Computed values

crystal & space group & functional & result & experiment \\
\hline
Fe$_{3}$Ir$_{13}$ & Im-3m, No. 229 & DFT-r2SCAN & calculated band gap 0.00 eV & - \\
CaSbO$_{2}$Cl & P2$_{1}$/m, No. 11 & r2SCAN+rVV10 & bulk modulus B$_{0}$ 53 GPa & - \\
Cu2S & P43212 & DFT-r2SCAN & E$_{form}$ -0.20 eV per atom & Cu2S (P21/c): formation enthalpy = -19 kcal/mol (crystalline, from alpha sulfur) \\
MnGa$_{3}$ & Pm-3m, No. 221 & DFT-r2SCAN & net spin moment 0.95 μB/atom & - \\
Sc$_{5}$Te$_{4}$(110) surface & I4/m, No. 87 & DFT-r2SCAN & E$_{surf}$ 0.36 J/m^2 & - \\
MnFeAs & P-62m, No. 189 & DFT-r2SCAN & mass per unit volume 7.26 g/cm^3; energy relative to competing phases 91 meV atom⁻¹; atomization energy per atom 3.79 eV per atom; total density of states (TDOS) at E$_{F}$ 0.40 per eV per atom & - \\
zinc-blende ZnPo & - & r2SCAN+rVV10 & E$_{form}$ -0.27 eV per atom & - \\
Sr$_{3}$Zn$_{2}$P$_{4}$ & C2/m, No. 12 & LAK & mass per unit volume 4.06 g/cm^3; energy relative to competing phases 22 meV atom⁻¹ & - \\